{"formula": "Na2CrCl4", "sg": "P2_1/c", "xc": "r2SCAN+U", "electron effective mass at 20° from [101] [m₀]": 2.7, "electron effective mass along b [m₀]": 2.8, "electron effective mass at 11° from [10−1] [m₀]": 48}
{"formula": "CdMn2SnO6", "sg": "R3", "xc": "r2SCAN+U", "ab-plane effective electron mass [m₀]": 1.7, "electron effective mass along c [m₀]": 1.2}
{"formula": "RbNaReBr6", "sg": "P-31c", "xc": "r2SCAN+rVV10", "ab-plane effective electron mass [m₀]": 7.8, "electron effective mass along c [m₀]": 19}
{"formula": "Ba2SnF8", "sg": "C2/m", "xc": "r²SCAN", "electron effective mass along b [m₀]": 0.61, "electron effective mass at 28° from the normal to the ab plane [m₀]": 0.80, "electron effective mass at 7° from [10−1] [m₀]": 1.1}
{"formula": "Bi4O3(BO3)2", "sg": "P21/c", "xc": "r²SCAN", "electron effective mass at 9° from [101] [m₀]": 0.61, "electron effective mass at 9° from [10−1] [m₀]": 1.2, "electron effective mass along b [m₀]": 1.8}
{"formula": "Rb2PtCl4", "sg": "P4/mmm", "xc": "r2SCAN+rVV10", "ab-plane effective electron mass [m₀]": 0.69, "electron effective mass along c [m₀]": 7.8}
{"formula": "TlPbPrBr6", "sg": "P-31c", "xc": "r2SCAN+rVV10", "ab-plane effective electron mass [m₀]": 3.9, "electron effective mass along c [m₀]": 1.9}
{"formula": "SrAgW2O8", "sg": "P-1", "xc": "r²SCAN", "electron effective mass me* (4° off the b-axis) [m₀]": 1.4, "electron eff. mass (19° off the (100) normal) [m₀]": 11, "electron effective mass at 12° from the normal to the ab plane [m₀]": 32}
{"formula": "C8H6BrNS", "sg": "P2_12_12_1", "xc": "r2SCAN+rVV10", "electron effective mass along the a axis [m₀]": 8.0, "electron effective mass along c [m₀]": 11, "electron effective mass along b [m₀]": 30}
{"formula": "Cu2SnCl6", "sg": "R-3", "xc": "r2SCAN+rVV10", "ab-plane effective electron mass [m₀]": 0.41, "electron effective mass along c [m₀]": 0.97}
{"formula": "AgAuP3", "sg": "C2/m", "xc": "r²SCAN", "electron effective mass at 2° from [101] [m₀]": 0.094, "electron effective mass at 10° from [10−1] [m₀]": 0.50, "electron effective mass along b [m₀]": 0.97}
{"formula": "UI2Br2", "sg": "C2/c", "xc": "r2SCAN+rVV10", "electron effective mass at 13° from [10−1] [m₀]": 2.5, "electron effective mass along b [m₀]": 7.5, "electron effective mass at 21° from [101] [m₀]": 14}
{"formula": "C9H10AgClN6O4", "sg": "P-1", "xc": "r2SCAN+rVV10", "electron effective mass at 15° from [110] [m₀]": 4.5, "electron effective mass at 15° from [1−10] [m₀]": 8.8}
{"formula": "C6H8BrN", "sg": "Pnma", "xc": "r2SCAN+rVV10", "electron effective mass along c [m₀]": 3.6, "electron effective mass along b [m₀]": 12}
{"formula": "KTl2UCl8", "sg": "P2/m", "xc": "r2SCAN+rVV10", "electron effective mass at 8° from [10−1] [m₀]": 13, "electron eff. mass (23° off the (100) normal) [m₀]": 15}
{"formula": "Zn4SiS6", "sg": "Cc", "xc": "r²SCAN", "electron effective mass at 9° from [10−1] [m₀]": 0.27, "effective electron mass m*e (⊥ to that direction) [m₀]": 0.29}
{"formula": "Cu2MnGeS4", "sg": "Pmn21", "xc": "r²SCAN", "electron effective mass along the a axis [m₀]": 0.56, "electron effective mass along c [m₀]": 0.62, "electron effective mass along b [m₀]": 1.7}
{"formula": "chlorothionite K2Cu(SO4)Cl2", "xc": "r²SCAN", "electron effective mass along the a axis [m₀]": 5.2}
{"formula": "Na2ZrGeSe4", "sg": "P2/m", "xc": "r²SCAN", "electron effective mass along b [m₀]": 0.28, "me* along [101] [m₀]": 0.99, "electron effective mass at 2° from [10−1] [m₀]": 13}
{"formula": "LiRhSnO4", "sg": "Imma", "xc": "r²SCAN", "electron effective mass along c [m₀]": 0.63, "electron effective mass along b [m₀]": 0.81, "electron effective mass along the a axis [m₀]": 0.91}
{"formula": "KRuIO6", "sg": "P312", "xc": "r²SCAN", "ab-plane effective electron mass [m₀]": 15}
{"formula": "Pb2BrF3", "sg": "C2/m", "xc": "r²SCAN", "electron effective mass along b [m₀]": 0.50, "electron effective mass at 6° from the normal to the ab plane [m₀]": 0.70, "me* (6° from [100]) [m₀]": 1.1}
{"formula": "CuV2(P2O7)2", "sg": "P2_1/c", "xc": "r2SCAN+U", "electron effective mass along the a axis [m₀]": 7.5, "electron effective mass along b [m₀]": 11}
{"formula": "BaMnF4", "sg": "Cmc2_1", "xc": "r2SCAN+U", "electron effective mass along b [m₀]": 0.55, "electron effective mass along c [m₀]": 0.56, "electron effective mass along the a axis [m₀]": 0.61}
{"formula": "CaPb2I6", "sg": "R-3m", "xc": "r2SCAN+rVV10", "ab-plane effective electron mass [m₀]": 0.28, "electron effective mass along c [m₀]": 11}
{"formula": "KBa2USe5", "sg": "Immm", "xc": "r2SCAN+rVV10", "electron effective mass along the a axis [m₀]": 3.8, "electron effective mass along c [m₀]": 6.0, "electron effective mass along b [m₀]": 11}
{"formula": "Rb3MgGe2Br9", "sg": "P-3m1", "xc": "r2SCAN+rVV10", "ab-plane effective electron mass [m₀]": 0.28, "electron effective mass along c [m₀]": 0.35}
{"formula": "MgMn2S4", "sg": "P2/m", "xc": "r²SCAN", "electron effective mass along b [m₀]": 0.87, "me* along [10−1] [m₀]": 4.2}
{"formula": "Na2Ca2OsO6", "sg": "C2/m", "xc": "r²SCAN", "electron effective mass along b [m₀]": 30, "electron eff. mass (5° off the (100) normal) [m₀]": 34}
{"formula": "ordered Mg0.5Zn0.5Te", "sg": "R3m", "xc": "r2SCAN+rVV10", "ab-plane effective electron mass [m₀]": 0.13, "electron effective mass along c [m₀]": 0.24}
{"formula": "KHg2MnBr8", "sg": "P-1", "xc": "r2SCAN+U+rVV10", "electron effective mass at 9° from [110] [m₀]": 0.92, "electron effective mass at 8° from the normal to the ab plane [m₀]": 3.1, "electron effective mass at 4° from [1−10] [m₀]": 4.6}
{"formula": "orthorhombic inverse perovskite Sr3SiO", "xc": "r2SCAN+rVV10", "electron effective mass along b [m₀]": 0.13, "electron effective mass along the a axis [m₀]": 0.36, "electron effective mass along c [m₀]": 0.39}